First-principles data

formula	space group	case	functional	D_calc [g/cm3]	average nearest-neighbor distance ⟨dNN⟩ [Å]	cell parameter a [Å]	lattice parameter c [Å]	mean interatomic distance between zinc and its 4 nearest neighbouring atoms [Å]	mean interatomic distance between magnesium and its 4 nearest neighbouring atoms [Å]
MgZnO2 (magnesium zinc oxide)	P-4m2	2 + 2 superlattice	DFT-PBEsol	4.255	1.973	3.240	9.047	1.975	1.976